Calculated properties

crystal	symmetry	system	functional	result
Li2B2S5	Cmcm	Ge substituting for B, 1 in 8	HSE	theoretical widest band gap in the vicinity of the Fermi level 1.286 eV; theoretical E_gap (HOMO-LUMO) 1.286 eV; total magnetization of the cell 1 μ_B; maximum local spin moment 0.212 μ_B
Sc6SiSe5	-	thin film exposing the (010) face, ~12 Å thick ({110} of the parent cubic lattice), outermost Sc replaced by Al	GGA-PBEsol	⟨d_NN⟩ 2.610 Å; z_max − z_min of the atomic positions 9.707 Å; nearest-neighbour distance from a substitution site to the rest of the slab 2.465 Å
(100) tetragonal PdSr2 surface	I4/mcm, tetragonal	14.9 Å thick film	HSE	theoretical band gap 0.00 eV
ZnCr2GeO6	R3	Ga substituting for Ge, 1 in 4	r²SCAN	lattice parameter a 4.998 Å; lattice constant c 13.53 Å; average bond length at the dopant site (6 nearest neighbors) 1.999 Å; ΔV_atom/V_atom -0.234 %